## NbW6Mo5 in Immm, (001) surface, 13.4 Å thick
HSE06 results
computed band gap: 0.00 eV

## SrB2C2 in P4/mbm, (100) surface, 5.4 Å film
PBEsol results
electron affinity: 2.93 eV